Simulation summary

adsorbate-free Pt(111), surface Pt atom (bonded to 9 Pt, and to C of the adsorbate; 0.2 Å above the adsorbate-free surface's top heavy atom; one of 3 alike) beside the adsorbed product of the step Ru(dmbd)(CO)3 → C9H9O3Ru* + H* (Ru(dmbd)(CO)3 dissociates at a C-H bond of one of the diene's methyls; dmbd = 2,3-dimethylbutadiene), surface concentration Γ = 0.94 nm⁻² / PBEsol ΔSCF on r²SCAN+rVV10 geometries (remark: its lab check passed, but had no case like this; the program warned about the relaxation's electronic state; the product may have lower forms) / Pt 4f7/2 binding energy (referenced to the Fermi level, calibrated to one measured line) 71.53 eV / Pt 4f7/2 BE shift from the substrate signal 0.47 eV
NiSi(010) (clean surface, Pnma indexing, b = shortest axis), Pt atom (in C8H13Pt; bonded to 7 C, and to Si of the surface) of reacted Pt(MeCp)Me3 (split into C8H13Pt (on Si) and CH3 (on Si)), surface concentration Γ = 0.89 nm⁻² / r²SCAN ΔSCF on r²SCAN+rVV10 geometries (remark: its lab check passed, but had no case like this; the thin slab distorts; the surface is metastable, as it has a lower form; its calibration, in a metal, may not carry over; other products may be lower; less sure for a transition metal in a compound) / Pt 4f7/2 binding energy (referenced to the Fermi level, calibrated to one measured line) 73.32 eV
bare Ru(0001), Pt atom (in C2H6Pt; bonded to 2 C, and to 3 Ru of the surface) of reacted Pt(MeCp)Me3 (split into C2H6Pt (on Ru), C6H7 (on Ru) and CH3 (on Ru)), coverage 0.99 per nm² / RPBE ΔSCF on r²SCAN+rVV10 geometries (remark: its lab check passed, but had no case like this; its calibration, in a metal, may not carry over; other products may be lower; less sure for a transition metal in a compound) / Pt 4f7/2 binding energy (referenced to the Fermi level, calibrated to one measured line) 71.67 eV
adsorbate-free W(110), Pt atom (in C8H13Pt; bonded to 4 C, and to 4 W of the surface) of reacted Pt(MeCp)Me3 (split into C8H13Pt (on W) and CH3 (on W)), surface concentration Γ = 0.88 nm⁻² / r²SCAN ΔSCF on r²SCAN+rVV10 geometries (remark: its lab check passed, but had no case like this; its calibration, in a metal, may not carry over; other products may be lower; less sure for a transition metal in a compound) / Pt 4f7/2 binding energy (referenced to the Fermi level, calibrated to one measured line) 72.60 eV